Computed values

Crystal  Case  Method  Smallest bond length d(Ru–Ru) [Å]  Longest Ru-Ru bond distance [Å]
Ru(0001), with a quarter layer of O in hcp hollows (2×2)  surface Ru atom (bonded to 12 Ru; 3.2 Å below the surface's top heavy atom; one of 16 alike)  r²SCAN+rVV10  2.55  2.75